Within DFT-LDA, a neutral Al vacancy (next to 2 As and 2 Sb) in In3Al3As2Sb4 [Cm] (36-atom cell, from the pure elements) (remark: doubtful) is found to have a formation enthalpy of 2.05 eV.

Within DFT (PBEsol), neutral interstitial Ti (Ti_i) in MnTiF6 [R-3, #148] (32-atom supercell, elemental reference states) is found to have a formation enthalpy of 0.56 eV.

Within DFT (PBEsol), a neutral Se antisite on the Ni site (Se_Ni) (4-fold site) in AgNi5Se8 [I-4m2, #119] (28-atom supercell, elemental reference states) is found to have a formation enthalpy of 1.25 eV.

Within r2SCAN meta-GGA, a neutral Nb antisite on the Sc site (Nb_Sc) in Sc2AlNbO7 [Cm, #8] (33-atom supercell, elemental reference states) is found to have a formation enthalpy of 4.48 eV.

A neutral Y vacancy (site 2 of 2) in Y6GaTe5 [C2/m] (36-atom cell, from the pure elements) was studied in PET-OMAD-S (machine-learned potential), where its formation enthalpy equals 2.11 eV.

A neutral P vacancy (V_P) in ordered InP0.25As0.5Sb0.25 [P-42m, #111] (32-atom supercell, elemental reference states) was studied in r2SCAN meta-GGA, where its formation enthalpy equals 2.44 eV.

Neutral B in an interstitial position (B_i) in ScHf6N8 [Fm-3m, #225] (60-atom supercell, elemental reference states) was studied in HSE06 hybrid DFT (remark: doubtful: it includes the strain energy of another functional's geometry), where its formation enthalpy equals 0.96 eV.

A neutral Se-on-V antisite in MoVSe4 [Pmma] (24-atom cell, from the pure elements) was studied in PET-OMat-S (machine-learned potential) (remark: doubtful: it includes the strain energy of another functional's geometry), where its formation enthalpy equals 4.10 eV.

A neutral N vacancy (next to 2 Hf and 4 Zr) in Hf2Zr2N3 [P-1] (28-atom cell, from the pure elements) was studied in DFT (PBEsol), where its formation enthalpy equals 3.87 eV.

A neutral N vacancy (V_N) in Ca3GeN [Pm-3m, #221] (35-atom supercell, elemental reference states) was studied in SevenNet-l3i5 (machine-learned potential), where its formation enthalpy equals 1.25 eV.

A neutral Sc vacancy (V_Sc) in MgCu2-type ScAl2 (supercell size: 24 atoms, chemical potential limit: Sc-rich) was studied in DFT (PBEsol), where its formation enthalpy equals 2.57 eV.

Within SevenNet-l3i5 (machine-learned potential), a neutral F vacancy in BaSrCu2S2F2 [P4mm] (32-atom cell, from the pure elements) is found to have a formation enthalpy of 5.55 eV.

Within BEEF-vdW, a neutral Ba vacancy (V_Ba) (site 2 of 2) in Ba2NiP [R3m, #160] (28-atom supercell, elemental reference states) (remark: doubtful: it includes the strain energy of another functional's geometry) is found to have a formation enthalpy of 1.61 eV.

A neutral Se vacancy (V_Se) (site 2 of 4) in Sn2PtS2Se4 [P3m1, #156] (36-atom supercell, elemental reference states) was studied in r2SCAN+rVV10, where its formation enthalpy equals 1.62 eV.

Within HSE06 hybrid DFT, a neutral Ge-on-Pd antisite (4-fold site) in CaPd2GeSi [P4/nmm] (40-atom cell, from the pure elements) (remark: doubtful: it includes the strain energy of another functional's geometry) is found to have a formation enthalpy of 1.10 eV.

A neutral Zn vacancy (V_Zn) (site 2 of 3) in Mg4ScZn5 [P4/mmm, #123] (40-atom supercell, elemental reference states) was studied in PET-MAD-S 1.6 (machine-learned potential), where its formation enthalpy equals 1.08 eV.